crystal & space group & case & functional & remark & EA [eV] & observed \\
\hline
cubic rubidium fluoride (RbF) & Fm-3m, cubic & (001) face, 8.2 Å film & DFT-LDA & - & 0.97 & - \\
tetragonal hafnium(IV) oxide & - & (101) face, 11.9 Å film & HSE06 hybrid DFT & - & 2.01 & HfO2 (phase not stated): electron affinity 2.7 eV \\
tungsten(IV) sulfide (WS2) & - & neutral S on the W site (S_{W}) in a sheet, 36-atom cell & HSE06 hybrid DFT & - & 4.70 & - \\
orthorhombic distrontium silicide & Pnma, orthorhombic & (010) face, 10.3 Å film & GGA-PBEsol & - & 2.51 & - \\
monoclinic HfS2Se2Zr & C2/m, monoclinic & nanosheet, 1 layer & PBE+D3(BJ) & - & 5.28 & - \\
Li2SiO3 & Cmc21 & (110) surface, 14.0 Å film & GGA-PBEsol & - & 1.49 & - \\
HfSSe & P3m1 & sheet, 3 layers & r2SCAN+rVV10 & doubtful & 5.13 & - \\
thortveitite (scandium pyrosilicate) & C2/m, monoclinic & (110) face, 15.2 Å film & GGA-PBEsol & - & 3.14 & - \\